We ran DFT-r2SCAN on Ag_Pt (11-fold site) in MnPt5P in P4/mmm, #123 (1/20 substitution) and found that its unit-cell parameter a is 3.922 Å, its c is 6.935 Å, its ⟨d⟩ from the doped site to its 2 NNs is 2.580 Å and its relative change in volume per atom is 0.649 %.
When a (10-10)-oriented Sr3PdSn3Bi2 surface in P-62m, #189 (7.1 Å thick film) is calculated with DFT-PBEsol, the theoretical band gap is 0.0 eV.
When BaMg2P2O8 in P-3, #147 is calculated with SevenNet-0 (machine-learned potential) (remark: without LO-TO splitting), the ω_max(Γ) is 1136 cm^-1.
When a neutral Si vacancy (site 5 of 6) in GeSi6C6Sn in Cm (28-atom cell, from the pure elements) is calculated with DFT-r2SCAN, the formation enthalpy is 0.8 eV.
When the (110) surface of MgSc2Ir in Fm-3m (11.7 Å film) is calculated with BLYP, the WF is 3.0 eV.
We ran DFT-r2SCAN on Va_In (q = 0) (site 3 of 4) in In7As5Sb2 in I-4m2, #119 (28-atom supercell) and found that its mean radial shift ⟨Δr⟩ of the defect's first neighbours (negative if inward) is -0.503 Å and its maximum change in position of a host atom is 1.180 Å.
When Va_O (q = 0) (site 2 of 3) in La3InO3 in C2/m, #12 (28-atom supercell, referenced to the pure elements) is calculated with DFT-r2SCAN, the formation enthalpy is 6.3 eV.
When Fe substituting for Al in ScAl2N3 in I-4m2 (1 in 10) is calculated with PBEsol+SOC, the total magnetization of the cell is 4.997 μB, the largest atomic spin magnetic moment is 3.584 μB and the max. abs. orbital moment on a single atom is 0.022 μB.
When In substituting for Rh in VRh in P4/mmm (1 in 16) is calculated with DFT-HSE06, the substitutional energy is 0.6 eV.
As measured, bulk LaRhSi2 (oC16 (CeNiSi2 type), Cmcm) has a band gap of 0 eV (a metal, no gap). We ran DFT-HSE06 on a (0 0 1)-oriented LaRhSi2 surface in Cmcm, #63 (6.3 Å thick film) and found that its theoretical band gap is 0.0 eV.
We ran DFT-r2SCAN on Va_W (q = 0) in WMo3Ge5Si3 in P4mm, #99 (48-atom supercell) and found that its mean density of states in a window of roughly ±0.4 eV centred on E_F is 0.204 states/eV per atom.
We ran DFT-HSE06 on a (10-10)-oriented Zr6SnBi2 surface in P-62m, #189 (6.7 Å thick film) (remark: doubtful: it includes the strain energy of another functional's geometry) and found that its surface energy γ is 1.4 J/m2.